{"formula": "CuLi4SeO6", "sg": "C2/m", "xc": "r2SCAN meta-GGA", "heat of formation [eV atom⁻¹]": -1.56}